When unstrained YNbO4 (C2/c) is measured, the optical gap is 4.3 eV (luminescence excitation spectrum). According to r2SCAN meta-GGA, tetragonal YNbO4 (+1.5% uniaxial deformation along [001]) has a calculated band gap of 4.38 eV.